According to DFT-r2SCAN, GaIrBa (#194) has an abs. cross section per particle volume (small sphere in water, 400–700 nm) of 17 μm²/μm³ and an abs. cross section per particle volume (small sphere in water, 700–1350 nm) of 7.0 μm²/μm³.
According to r2SCAN+rVV10, ThRa3Se7 (#44) has a closest Se–Se contact distance of 2.39 Å, a nearest-neighbour bond length d(Th–Se) of 2.96 Å and a nearest-neighbour bond length d(Ra–Se) of 3.34 Å.